{"formula": "a-InGaZnO₄ at a low density of 4.75 g/cm³", "case": "Ga atom (neighbours O at 1.80, 1.83 and 1.89 Å; H at 1.57 Å; nearest metal Zn at 2.72 Å; 1.57 Å from the defect) at an O vacancy holding two H (charge 0; as two H on metals; the missing O was bonded to 2 In and 1 Ga; nearest metals Ga at 1.9 Å, In at 2.3 Å, In at 2.3 Å, In at 3.5 Å and Zn at 4.0 Å)", "xc": "DFT (r2SCAN)", "remark": "such values missed their lab check; a learned potential made the glass", "C_Q(⁷¹Ga) [MHz]": 22.9, "η (EFG)": 0.42}